{"formula": "CrO5Ti2", "sg": "#15", "xc": "DFT-r2SCAN", "magnetic moment [μB per atom]": 0.2}